Computed values

r²SCAN predicts that Ru-doped Cu Σ5 (310)[001] symmetric tilt grain boundary (fcc) (on the most open Cu site of the GB, 1 solute/0.81 nm²) (remark: this method missed its lab check) has a solute segregation energy, referenced to a substitutional site in bulk Cu (negative values favour segregation) of -0.28 eV. GGA-PBEsol gives Ag at the coincidence boundary between Cu (111) and hexagonal wurtzite AlN (000-1) terminated by N (0.72 nm² of interface per solute atom, surface cell ratio 13:9, relative rotation 13.9°, residual AlN strain -2.2% / -2.2%) (remark: not checked against measurements; an idealized interface, with no sites tried inside the AlN) a minimum segregation energy over all sites, relative to a substitutional site in bulk Cu (negative if bound) of -0.38 eV. r2SCAN+rVV10 gives Zn dopant at the coincidence-site-lattice interface between Cu(111) and two stacked graphene sheets (substituting on the most compressed Cu site, one solute atom per 0.66 nm², matched at 12:13 surface cells, rotated by 16.1°, graphene strained by -1.5% and -1.5%) (remark: not checked against measurements; an idealized interface, with no sites tried inside the graphene) a solute segregation energy, referenced to a substitutional site in bulk Cu (negative values favour segregation) of 0.05 eV. RPBE predicts that Al at the coincidence heterointerface formed by Ta-terminated trigonal Ta2N(0001) and Cu(111) (0.72 nm² of interface per solute atom, surface cell ratio 13:9, relative rotation 13.9°, residual Ta2N strain -1.2% / -1.2%) (remark: not checked against measurements; an idealized interface, with no sites tried inside the Ta2N) has a minimum segregation energy over all sites, relative to a substitutional site in bulk Cu (negative if bound) of -0.11 eV. GGA-PBEsol predicts that Ti at the Cu(111)/α-quartz SiO2(0001) coincidence interface with O-terminated SiO2 (0.66 nm² of interface per solute atom, surface cell ratio 4:1, relative rotation 0°, residual SiO2 strain 2.8% / 2.8%) (remark: not checked against measurements; an idealized interface, with no sites tried inside the SiO2) has a minimum segregation energy over all sites, relative to a substitutional site in bulk Cu (negative if bound) of -3.29 eV. r²SCAN gives cobalt at the coincidence-lattice interface between Cu(111) and the C-terminated (-1-1-1) face of cubic 3C-SiC (0.72 nm² of interface per solute atom, surface cell ratio 13:9, relative rotation 13.9°, residual SiC strain -1.4% / -1.4%) (remark: not checked against measurements; an idealized interface, with no sites tried inside the SiC) a minimum segregation energy over all sites, relative to a substitutional site in bulk Cu (negative if bound) of -0.21 eV. r²SCAN gives Mn at the Cu/TaN coincidence phase boundary, (111) plane of Cu against the Ta-terminated (0001) plane of WC-type TaN (most compressed Cu site substituted (one solute per 0.66 nm²), 4:3 commensurate cells, misorientation 30°, TaN strains -0.6% and -0.6%) (remark: not checked against measurements; an idealized interface, with no sites tried inside the TaN) a solute segregation energy, referenced to a substitutional site in bulk Cu (negative values favour segregation) of -0.04 eV. RPBE predicts that tungsten at the coincidence-lattice interface of copper (111) with the (0001) face of β-phase Si3N4 (0.50 nm² of interface per solute atom, surface cell ratio 9:1, relative rotation 0°, residual Si3N4 strain -0.3% / -0.3%) (remark: not checked against measurements; an idealized interface, with no sites tried inside the Si3N4) has a minimum segregation energy over all sites, relative to a substitutional site in bulk Cu (negative if bound) of -0.67 eV. r²SCAN gives Mn at the Cu(001)/TiN(001) coincidence interface (most compressed Cu site substituted (one solute per 0.83 nm²), 13:9 commensurate cells, misorientation 33.7°, TiN strains 1.5% and 1.5%) (remark: not checked against measurements; an idealized interface, with no sites tried inside the TiN) a solute segregation energy, referenced to a substitutional site in bulk Cu (negative values favour segregation) of -0.05 eV. r²SCAN gives Ru at the Cu(111)/α-Al2O3(0001) coincidence interface with Al-terminated α-Al2O3 (substitutional solute on the Cu sublattice at 1.6 Å from the interfacial plane, 0.72 nm² per solute, 13:4 supercell matching, rotation 13.9°, in-plane strain in Al2O3 of -4.2% and -4.2%) (remark: not checked against measurements; an idealized interface, with no sites tried inside the Al2O3; the cell's two interfaces act on each other across the thin layer) a solute segregation energy, referenced to a substitutional site in bulk Cu (negative values favour segregation) of 0.09 eV. r²SCAN gives Ga at the coincidence-site interface formed by joining Cu(111) to Ru(0001) (substituting on the most compressed Cu site, one solute atom per 0.72 nm², matched at 13:12 surface cells, rotated by 16.1°, Ru strained by -2.7% and -2.7%) (remark: not checked against measurements; an idealized interface, with no sites tried inside the Ru) a solute segregation energy, referenced to a substitutional site in bulk Cu (negative values favour segregation) of 0.03 eV. RPBE+D4 predicts that atomic tin at the coherent boundary between (111)-oriented Cu and two-layer h-BN (0.66 nm² of interface per solute atom, surface cell ratio 1:1, relative rotation 0°, residual BN strain 0.7% / 0.7%) (remark: not checked against measurements; an idealized interface, with no sites tried inside the BN) has a minimum segregation energy over all sites, relative to a substitutional site in bulk Cu (negative if bound) of -1.10 eV. r²SCAN gives the Cu(111)/bcc Ta(110) CSL heterointerface containing S (energetically preferred interstitial position, 0.78 nm² per solute atom, surface-cell ratio 14:10, rotation angle 10.2°, 3.1% and -2.7% strain applied to Ta) (remark: not checked against measurements; an idealized interface, with no sites tried inside the Ta) a solute segregation energy, referenced to a substitutional site in bulk Cu (negative values favour segregation) of -1.47 eV.